At the PW91 level, TiRuO3 (space group R3c) (at 2.5 GPa) shows a mean electron effective mass of 1.35 m_e. At the DFT-PBEsol level, B5AlN6 (space group R3) shows a mean electron effective mass of 0.45 m_e. At the DFT-PBE level, Sr2MgWO6 (space group Fm-3m) (at 2 GPa) (remark: doubtful) shows a mean electron effective mass of 1.13 m_e. According to PBEsol+SOC, Sc2PbHfO6 (space group R-3) (at 3 GPa) (remark: doubtful) has a mean electron effective mass of 1.23 m_e. At the DFT-PBE level, ScAlO3 (space group Cm) (on the lattice of ScGaO3) (remark: doubtful) shows a mean electron effective mass of 1.16 m_e. At the DFT-r2SCAN level, InScN2 (space group P3m1) shows a mean electron effective mass of 0.22 m_e. At the r²SCAN+rVV10 level, W2Mo2Te5SSe2 (space group Cm) (remark: doubtful) shows a mean electron effective mass of 0.53 m_e. According to DFT-PBEsol, monoclinic HfO2 (space group P21/c) (-0.75% biaxial strain in the (001) plane) has a mean electron effective mass of 1.22 m_e. According to DFT-PBE, an atomically thin sheet of BiSbGa2Te6 (+1.5% biaxial strain in its plane) has a mean electron effective mass of 0.21 m_e. At the DFT-r2SCAN level, ZrS2 (space group Pca2_1) (-0.75% uniaxial strain along [100]) shows a mean electron effective mass of 1.01 m_e. At the PBEsol+D3 level, Ga3AlPAs3 (space group Cm) (+0.8% biaxial strain in the (010) plane) shows a mean electron effective mass of 0.07 m_e. According to DFT-PBE, ordered Sn0.5Si0.5O2 (space group P2) has a mean electron effective mass of 0.53 m_e. At the r²SCAN+D3(BJ) level, chalcopyrite MgSiAs2 shows a mean electron effective mass of 0.34 m_e. According to r²SCAN+rVV10, β-ZrNI has a mean electron effective mass of 0.84 m_e. At the DFT-PBEsol level, Y2GeSiO7 (space group Cm) shows a mean electron effective mass of 0.47 m_e. According to DFT (LDA), ordered CdS0.8Se0.2 (space group R3m) has a mean electron effective mass of 0.10 m_e.